First-principles data

formula	symmetry	functional	result
YSb24As7S48	Cm	r2SCAN+D4	density ρ 4.35 g/cm^3; energy relative to competing phases 18 meV atom⁻¹
Mg3Pd3Au2	Pmmm	r2SCAN	density ρ 10.11 g/cm^3; energy relative to competing phases 11 meV atom⁻¹; energy of cohesion 3.65 eV per atom; DOS at the Fermi level 0.22 per eV per atom